DFT results

As measured, unstrained BeTe (F-43m) has a band gap of 2.8 eV (indirect). B3 BeTe (uniaxially strained by -1.2% along [110]) was studied in WC, where its calculated band gap equals 1.75 eV.
Pt2Cu2Mn (space group R-3m) (on the lattice of Pt2Cu2Al) was studied in PBEsol+DMFT, where its calculated band gap equals 0.00 eV.
Within HSE03, the zirconium indium nitride Zr₃InN (space group No. 221) (uniaxially strained by -1% along [001]) is found to have a calculated band gap of 0.00 eV.
Within HSE06, InHf₄C₂Sb (space group No. 187) (P = 2.5 GPa) is found to have a calculated band gap of 0.00 eV.
Within HSE06, MgAl2Nb6C3 (space group Cc) is found to have a calculated band gap of 0.00 eV.
Ag2Au3In (space group C2) was studied in optPBE-vdW, where its calculated band gap equals 0.00 eV.
Within HSE06+D3, Ga₂TeS (space group No. 164) (uniaxially strained by +1.6% along [1-100]) is found to have a calculated band gap of 0.65 eV.
FeRhPd₂ intermetallic (space group No. 123) was studied in HSE06, where its calculated band gap equals 0.00 eV.
Mg₇CdS₅Se₃ (space group No. 156) was studied in r2SCAN0, where its calculated band gap equals 4.33 eV.
the calcium vanadium iridium germanide CaVIrGe₂ (space group No. 119) was studied in BLYP, where its calculated band gap equals 0.00 eV.
the scandium hafnium gold silicide ScHfAu₄Si₂ (space group No. 38) was studied in vdW-DF3-opt2, where its calculated band gap equals 0.00 eV.
Mo₂LaSiGeC (space group No. 99) was studied in PBEsol, where its calculated band gap equals 0.00 eV.